DFT results

Th2P2Se [P-3m1] was studied in GGA-PBEsol, where its atomic volume equals 25.0 Å³ per atom. Within DD-r2SCANH+SOC, F2 La1 Lu3 N2 Se2 [Cm, monoclinic] (-0.5% biaxial strain in the (010) plane) is found to have a theoretical minimum direct band gap of 3.314 eV. In1 Ni1 Sn1 [Ima2, orthorhombic] was studied in PET-OMat-S (machine-learned potential), where its formation energy from the elements equals -0.14 eV/atom. Within PET-OMAD-S (machine-learned potential), Mo2 Nb2 Rh1 Ta1 [I4mm, tetragonal] (at 4 GPa) (remark: without LO-TO splitting) is found to have a highest-frequency Γ mode without LO–TO splitting of 260 cm⁻¹.